Computed values

crystal, symmetry, system, theory, remark, electron affinity [eV]
Ga₄AlPSb₄, "R3m, No. 160", "(112̄0) slab, 8.5 Å thick film", DFT (LDA), -, 4.15
FrK₂As, "Fm3̄m, No. 225", "(110) slab, 5.9 Å thick film", DFT-PBEsol, -, 1.97
tetragonal YNbO4, I41/a, "(001) surface, 13.6 Å film", SCAN+rVV10, -, 3.36
SrAs, "P6̄m2, No. 187", "(112̄0) slab, 14.4 Å thick film", DFT (r2SCAN), -, 2.40
MgZrTiO₅, "C2/m, No. 12", "(100) slab, 10.0 Å thick film", DFT-PBEsol, -, 4.53
Rb2PdF6, Fm-3m, "(111) surface, 19.8 Å film", r²SCAN+D3(BJ)-ATM, -, 4.60
CsGaBr₄, "Pnma, No. 62", "(100) slab, 12.2 Å thick film", TASK, -, 2.20
InAl₂Sb₃, "Imm2, No. 44", "(010) slab, 13.3 Å thick film", DFT (r2SCAN), -, 4.10
SrGaAlSe₄, "P4/nbm, No. 125", "(100) slab, 11.5 Å thick film", HISS, -, 3.51
alpha-CsReO₄, "I4₁/amd, No. 141", "(001) slab, 14.7 Å thick film", DFT-PBEsol, -, 3.39
Pb4S2SeTe, R-3m, "(10-10) surface, 6.2 Å film", DFT-PBEsol, -, 4.24
Mn₂GeBr₆, "C2/m, No. 12", "2D sheet, 1-layer-thick film", r²SCAN+SOC, -, 3.74
InGa3Se4, -, sheet, DFT-PBEsol, doubtful, 4.08
Tl₂ZrBr₆, -, "(001)-oriented film, film thickness ~12 Å, plane indexed on the ordered lattice, I replacing the outermost Br atoms", DFT (LDA), -, 4.11
ordered W₀.₂Mo₀.₈Se₂, "Cm, No. 8", "2D sheet, 2-layer", HSE06+D3(BJ), doubtful, 3.82
MoO2, Fm-3m, "(311) surface, 8.9 Å film", TASK, -, 3.71
Ba₂HgO₂Br₂, "C2/m, No. 12", "(010) slab, 10.6 Å thick film", DFT-PBEsol, -, 1.96
ZrICl, C2/m, "sheet, 1 layer", mBEEF, -, 3.70
B8 MgTe, -, "(112̄0) slab, 12.5 Å thick film", revTPSS, -, 3.94
HfZr₂S₃Se₃, "R3, No. 146", "2D sheet, 1-layer-thick film", rVV10, -, 5.22
Hf₂ZrS₄Se₂, "C2, No. 5", "2D sheet, 3-layer", DFT (LDA), -, 5.47
MgHg₂S₃, "Imm2, No. 44", "(010) slab, 6.1 Å thick film", hybrid DFT (HSE06), -, 4.06
WMoS3Se, P2/m, "sheet, 1 layer", LAK, doubtful, 3.74
ScBN₂, "P3m1, No. 156", "(112̄0) slab, 6.1 Å thick film", vdW-DF-cx, -, 1.20